Computed values

At the GGA-PBEsol level, TaWMo<sub>4</sub> (#164) (remark: without LO-TO splitting) shows a top optical phonon of 239 cm⁻¹.